Calculated properties

| Compound | Symmetry | Case | Functional | Remark | Result |
|---|---|---|---|---|---|
| K2TaNbO6 | Imm2 | - | optB88-vdW | - | electron effective mass 0.44 electron masses |
| YAgS2 | P2/m, #10 | (100) facet, 19.4-Å-thick slab | LDA | - | ionization energy 5.29 eV |
| TiNb2N3 | P-6m2, #187 | - | PET-MAD-S 1.6 (machine-learned potential) | - | shear modulus (Hill average) 189.3 GPa; Young's modulus (Hill average) 450.1 GPa; elastic constant C11 506.2 GPa; elastic constant C12 145.5 GPa; elastic constant C13 66.34 GPa; elastic constant C33 597.7 GPa |
| monoclinic InVO4 | C2/m | Nb substituting for In (site 2 of 2), 1 in 4 | r2SCAN+D3(BJ)-ATM | - | substitution energy -1.99 eV |
| RuPtO4 | I41md | neutral Ru vacancy, 24-atom cell | PBEsol | - | density of states within about 0.4 eV of the Fermi level 0.505 states/eV per atom |
| MgPtCuIn | F-43m | (110) surface, 9.0 Å film | SevenNet-0 (machine-learned potential) | - | surface energy 0.69 J/m² |
| NbCu2 | - | slab cut parallel to the (110) plane, ~10 Å slab cut parallel to {100} of the cubic parent structure, with Co occupying the outermost Cu sites | PBEsol | - | mean distance to the nearest neighbour 2.488 Å; height between the outermost atoms 7.768 Å; distance from a replaced site to the nearest atom of the rest of the film 2.409 Å |
| Nb5CrCN5 | Pm, #6 | Sb(Nb) defect (site 5 of 5), 1 out of 10 | HSE06 | not the ground state; doubtful: it includes the strain energy of another functional's geometry | substitution energy 6.12 eV |
| In2Ga3AsSb4 | Cm | neutral Sb-on-Ga antisite (site 2 of 3), 30-atom cell | HSE06 | - | computed gap between filled and empty levels 0.000 eV |
| stannite-type Cu2CdSiTe4 | - | Co(Cd) defect, 1 out of 4 | r2SCAN+rVV10 | doubtful: it includes the strain energy of another functional's geometry | substitution energy 1.16 eV |
| YNiO3 | R-3c, #167 | neutral Ni(Y) defect, 40 atoms/cell | PBEsol | doubtful | spin polarisation near the Fermi level 15.69 % |
| Ti3NbMn4 | Pmmm, #47 | vanadium-on-Ti substitution (14-fold site), 1 out of 12 | r2SCAN | - | lattice constant a 2.984 Å; lattice constant b 4.215 Å; lattice constant c 8.400 Å; mean distance from the doped site to its 14 nearest neighbours 2.724 Å; change in volume per atom -0.656 % |
| Cu3Nb2O8 | P-1, #2 | In(Cu) defect (site 1 of 2), 1 out of 6 | r2SCAN+rVV10 | not the ground state | net spin moment of the cell 4 μB; largest spin moment on one atom 0.669 μB |
| TiRhCo2 | P4/mmm, #123 | Fe(Rh) defect, 1 out of 8 | r2SCAN+rVV10 | doubtful: the cells may be in different spin or electronic states, so their differences needn't come from the stated change | density of states within about 0.4 eV of the Fermi level 0.661 states/eV per atom; net spin moment of the cell 23.33 μB |
| Ta2Mn3Si | P63/mmc, #194 | (10-10) facet, 8.3-Å-thick slab | PBEsol | - | work function 4.61 eV |
| Zn4Ga5Al2 | C2/m | (100) surface, 10.4 Å film | optB86b-vdW | - | density of states within about 0.2 eV of the Fermi level 0.346 states/eV per atom |